Simulation summary

## L12 FePt3, +0.8% strain applied along the [111] axis
PBEsol+DMFT results
remark: not the ground state
largest lasting moment of a d shell in the paramagnet: 2.930 μB
largest instantaneous moment of a d shell: 3.066 μB

## VSSe (space group P63mc)
rev-vdW-DF2 results
remark: not the ground state; doubtful
volume: 18.3 Å³/atom

## YRu2Zn3 (space group P6/mmm)
r2SCAN meta-GGA results
density: 8.234 g/cm³
mean distance to the nearest neighbour: 2.653 Å
lattice constant a: 5.160 Å
lattice constant c: 4.260 Å
mean distance from the Ru site to its 6 nearest neighbours: 2.599 Å

## Nb2RhCu3Al2 (space group P3m1)
PET-OMat-S (machine-learned potential) results
bulk modulus: 153 GPa

## Nb3Mo5 (space group P4/mmm)
HSE12s results
remark: without LO-TO splitting
top optical phonon: 284 cm-1

## Cs2UO4 (space group I4/mmm)
PBEsol+U results
mean electronic relative permittivity: 3.820
long-wavelength refractive index (mean over directions): 1.954
birefringence (extraordinary less ordinary index): -0.142

## U3Si (space group I4/mcm)
HSE12 results
density of states within about 0.4 eV of the Fermi level: 0.850 states/eV per atom

## Pt3Ni3Mg2 (space group Pmmm)
DFT (PBEsol) results
density of states within about 0.2 eV of the Fermi level: 0.960 states/eV per atom
spin polarisation near the Fermi level: -20.92 %
shear modulus (Hill average): 79.41 GPa
Young's modulus (Hill average): 207.3 GPa
largest spin moment on one atom: 0.538 μB
Poisson's ratio (Hill average): 0.306

## Rh6CoPt (space group Cmmm)
r2SCAN meta-GGA results
theoretical band gap: 0.00 eV

## Nb2Mo2SeTe7 (space group P3m1)
SG4 results
density of states within about 0.4 eV of the Fermi level: 0.498 states/eV per atom

## Ni5Pd (space group P4/mmm), without spin polarization
r2SCAN meta-GGA results
density of states within about 0.2 eV of the Fermi level: 2.430 states/eV per atom
energy relative to the ferromagnetic start: 122.9 meV per Ni atom

## Cs2RhCl2Br4 (space group I4/mmm)
v2-sregTM results
net moment: 0.11 μB/atom

## Mn2CoGe (space group P4/mmm), (001) plane strained biaxially by +1.5%
rVV10 results
orbital moment of the most magnetic element: 0.017 μB
energy relative to the unstrained cell: 4.461 meV/atom
mean in-plane stress, positive in tension: 3.736 GPa

## Ba2ZrSnO6 (space group P4/mmm)
DFT (PBEsol) results
remark: without LO-TO splitting
top optical phonon: 714 cm-1

## As4Se2S3 (space group C2/c), -1.2% strain applied along the [100] axis
r2SCAN+D3(BJ) results
onset of strong absorption (10 per μm): 1.761 eV
reflectance at 589 nm: 35.63 %
refractive index at 589 nm: 3.722
refractive index at 193 nm: 1.966
extinction coefficient at 193 nm: 1.783

## IrAlO4 (space group I4_1md), under 5 GPa pressure
DFT (PBEsol) results
density of states within about 0.4 eV of the Fermi level: 0.321 states/eV per atom

## IrSBr (space group Pmmn)
r2SCAN-L results
remark: doubtful: it includes the strain energy of another functional's geometry
energy of formation: -0.48 eV/atom

## C17H10N5O8Se4 (space group P-1)
rVV10 results
mean electron mass: 5.62 m_e

## UNi4Al (space group F-43m), under biaxial strain of +3% in the (001) plane, other dimensions fixed
MACE-MPA-0 (machine-learned potential) results
lowest optical phonon at the zone centre (negative if imaginary): 42.24 cm⁻¹

## LiO3 (space group Imm2), +3.6% shear, axes [010] and [100]
PET-MAD-S 1.6 (machine-learned potential) results
energy relative to the unstrained cell: 0.933 meV/atom
shear stress: 0.892 GPa

## Pb2ZrTaO6 (space group Fm-3m)
r2SCAN meta-GGA results
density of states within about 0.2 eV of the Fermi level: 0.422 states/eV per atom
shear modulus (Hill average): 45.70 GPa
Young's modulus (Hill average): 126.7 GPa
elastic constant C11: 340.4 GPa
elastic constant C12: 108.0 GPa
elastic constant C44: 21.57 GPa

## TiVCr2N4 (space group Pmm2), under 4.5 GPa pressure
mBEEF results
reflectance at 589 nm: 38.88 %
refractive index at 589 nm: 2.513
extinction coefficient at 589 nm: 2.026
refractive index at 193 nm: 2.200
extinction coefficient at 193 nm: 1.735

## TaMo3SSe7 (space group Pm)
vdW-DF2 results
energy of formation: -0.64 eV/atom

## Fe4CoIn2 (space group R-3m)
PBEsol+SOC results
density of states within about 0.2 eV of the Fermi level: 0.669 states/eV per atom
largest spin moment on one atom: 2.427 μB
largest orbital moment on one atom, in size: 0.060 μB

## Mg5S4Te (space group I-4)
DD-RSH-CAM results
theoretical band gap: 4.46 eV

## Fe3In (space group P6_3/mmc)
DFT (PBEsol) results
energy of formation: 0.10 eV/atom

## Nb2MoPt (space group P4/mmm)
DFT (PBEsol) results
lowest optical phonon at the zone centre (negative if imaginary): 115.6 cm⁻¹

## VMo3S7Se (space group Cm), -2% uniaxial strain along [001]
r2SCAN+D3(BJ) results
volume: 17.7 Å³/atom

## ScHf2TaC4 (space group P2/m)
PET-OMAD-S (machine-learned potential) results
remark: without LO-TO splitting
top optical phonon: 691 cm-1

## CrSe (space group P63/mmc)
r2SCAN meta-GGA results
net moment: 2.00 μB/atom

## MgCd2HgTe4 (space group P3m1)
PET-OMat-S (machine-learned potential) results
elastic constant C44: 10.70 GPa
Poisson's ratio (Hill average): 0.330
longitudinal speed of sound in a polycrystal: 2.996 km/s
transverse speed of sound in a polycrystal: 1.510 km/s
elastic Debye temperature: 152.7 K

## Mn2Ag2AsS6 (space group C2)
HSE06 hybrid DFT results
remark: doubtful: the cells may differ in a second way, such as a distortion that only some of them made, so their differences needn't come from the stated change
largest spin moment on one atom: 3.689 μB